clean NiSi(010) (Pnma setting, b the shortest axis), N atom (bonded to 2 H and C, and to Si of the surface) of intact adsorbed MeNH2, 0.89 nm⁻² coverage by r2SCAN+rVV10 (remark: the thin slab distorts; the surface is metastable, as it has a lower form) -> bond distance R(N–H) 1.02 Å, bond distance R(N–C) 1.48 Å, adsorbate–substrate bond distance d(N–Si) 1.93 Å, height h above the top non-H atom of the adsorbate-free slab 1.7 Å
fluorinated monoclinic HfO2(-111) surface (18.3 F/nm²), N atom (bonded to H, N and C) of intact adsorbed benzotriazole, 0.76 nm⁻² coverage by r2SCAN+rVV10 (remark: the surface is metastable, as it has a lower form; a bond of the surface opens) -> bond distance R(N–H) 1.01 Å, bond length d(N-N) 1.32 Å, bond distance R(N–C) 1.36 Å, height h above the top non-H atom of the adsorbate-free slab 0.9 Å
bare GaAs (110) substrate, N atom (bonded to H and 2 Si, and to Ga of the surface) of intact adsorbed SiMe3(NHSiMe3), 0.74 nm⁻² coverage by r2SCAN+rVV10 -> bond distance R(N–H) 1.03 Å, bond distance R(N–Si) 1.83 Å, adsorbate–substrate bond distance d(N–Ga) 2.24 Å, height h above the top non-H atom of the adsorbate-free slab 1.6 Å